Q: What does PET-OMat-S (machine-learned potential) give for the (11-20) surface plane of CrCuAsBr in R3m, #160 (7.4 Å thin film)?
A: The specific surface energy is 0.1 J m⁻².

Task: estimate the AM05 result for the (110) surface plane of intermetallic Li3Ag in Fm-3m, #225 (11.3 Å thin film).
Answer: electron work function 2.8 eV